crystal & space group & system & method & remark & result \\
\hline
gas-phase DEA reaction SO2Br + e⁻ → SOBr⁻ + O & - & - & PBE0-D3(BJ)//ωB97X-D3(BJ) & not checked against measurements; a ground state's spin is unsure & thermodynamic threshold (T = 0 K) 1.78 eV \\
gas-phase negative ion formation via e⁻ + CrO2Br2 → CrO2Br + Br⁻ & - & - & ωB97M-V//ωB97X-D3(BJ) & not checked against measurements; unsure, as CCSD(T) disagrees; the double hybrid and the other functionals disagree & thermodynamic threshold (T = 0 K) -1.14 eV \\
the 180° domain wall on (10-10) in wurtzite GaN & - & the zigzag inversion boundary IDB*, at +2% biaxial strain across the polar axis & r²SCAN+rVV10 & - & average bond length of Ga in the domain interior 1.964 Å; average gallium bond length at the domain wall 1.960 Å; average bond distance around Ga in the transition state of domain-wall migration 1.976 Å \\
reduced-density amorphous InGaZnO4 (ρ = 5.24 g cm⁻³) & - & In atom (neighbours O at 2.09, 2.10, 2.15, 2.28, 2.34 and 2.40 Å; nearest metal Zn at 3.17 Å; 2.78 Å from the defect) at interstitial H (charge +1; as a hydroxyl; nearest metals Zn at 2.5 Å, Zn at 2.5 Å, In at 2.8 Å, In at 2.8 Å and Ga at 2.9 Å) & r²SCAN & such values missed their lab check, which had only other elements; a learned potential made the glass; includes a lasting rearrangement of the glass & ¹¹⁵In nuclear quadrupole coupling constant (C_Q) -242 MHz; asymmetry parameter of the nuclear quadrupole interaction 0.86 \\
a-InGaZnO (In:Ga:Zn = 3:1:2) & - & O atom (neighbours Ga at 1.82 Å (which has 4 O), Ga at 1.90 Å (5 O), In at 2.40 Å (6 O), In at 2.45 Å (4 O); 2.19 Å from the defect) at an O vacancy (charge +1; the missing O was bonded to 2 In, 1 Ga and 1 Zn; nearest metals In at 1.7 Å, In at 1.9 Å, Ga at 2.2 Å, Zn at 3.0 Å and Ga at 3.4 Å) & r²SCAN & not checked against measurements; a learned potential made the glass; it may ionize in a larger cell; this form is never the stable one in HSE06 & ¹⁷O a_iso -74.0 MHz; principal ¹⁷O hyperfine coupling constant of smallest magnitude -60.0 MHz; oxygen-17 principal hyperfine parameter A of intermediate magnitude -61.0 MHz; largest-magnitude principal value of the ¹⁷O hyperfine tensor -102 MHz \\
AlMe2(OiPr) adsorbed on Ge(100)-(2×1), with one H on each dimer atom & - & intact molecule, surface coverage 0.78 nm^-2 & r²SCAN+rVV10 & at best metastable, as a reacted form is lower in r2SCAN+rVV10 & surface preparation energy (distortion to the adsorption geometry) 0.03 eV; deformation energy of the adsorbate 0.06 eV; interaction term of the adsorption energy, with adsorbate and surface in their deformed geometries -0.71 eV; change in nonlocal dispersion energy on adsorption -0.39 eV \\
H_i near the a-HfO2/a-InGaZnO4 interface & - & amorphous HfO2 layer, 1.3 Å away from interface 1, bonded to 1 oxygen when the charge is +1 and to 2 hafnium when it is -1 & HSE06 & one site in one model; one charge is only metastable; includes a wider rearrangement of the stack; its depth differs with its charge; this method missed its lab check; includes rebonding & mass-weighted atomic displacement on charge capture or emission, ΔQ (+1/-1) 30.7 amu^½ Å \\
ZrSi2 (zirconium disilicide) & #63 & off-center F_Si, Si 4c site with nearest-neighbor Si at 2.60 Å & GGA-PBEsol & not checked against measurements & defect formation energy relative to the lowest-energy F site at the Zr-rich limit where a native defect becomes spontaneous 0.11 eV; defect formation energy relative to the lowest-energy F site at the Si-rich limit where a native defect becomes spontaneous 1.45 eV; ΔEf relative to the most stable F site (midpoint chemical potentials) 0.11 eV \\